Simulation summary

| Formula | Case | Theory | Remark | Result |
|---|---|---|---|---|
| amorphous In-Ga-Zn oxide (In:Ga:Zn = 2:1:2) | O atom (neighbours Zn at 1.97 Å (which has 4 O), In at 2.11 Å (6 O), In at 2.22 Å (5 O), In at 2.34 Å (6 O); 2.72 Å from the defect) at an O vacancy holding one H (charge +1; as H on metal; the missing O was bonded to 2 In and 2 Zn; nearest metals Zn at 1.8 Å, Zn at 1.9 Å, In at 2.2 Å, In at 2.6 Å and Ga at 3.4 Å) | LAK ΔSCF on r2SCAN geometries | not checked against measurements; a learned potential made the glass; without the cell's charged background, about 0.2 eV higher per unit of positive charge | XPS chemical shift ΔEb of the O 1s level relative to its mean in the defect-free film 0.28 eV |
| low-cristobalite SiO₂ (101) facet terminated by single silanols at 4.9/nm² | C atom (in C6H18N3O3Sn; bonded to 3 H and N; one of 5 alike) of the adsorbed product of the step O-Sn(NMe2)3* + O3 → O-Sn(NMe2)2(NMeCH2-OOOH)* (earlier: Sn(NMe2)4 binds at O-H and loses NMe2 as HNMe2), θ = 0.61 nm⁻² | HSE06 ΔSCF on r2SCAN+rVV10 geometries | not checked against measurements; the product may have lower forms | C 1s core-level shift relative to C bonded to 3 H and N in gas-phase Sn(NMe2)4 0.43 eV |